MACE-MPA-0 (machine-learned potential) predicts that monoclinic ReSrO3 (C2/m) (remark: without LO-TO splitting) has a top zone-centre optical mode of 695 cm⁻¹.
SOGGA predicts that tetragonal Hf4C3N(110) (P4/mmm) (4.6 Å thick film) has a computed E_gap of 0.00 eV.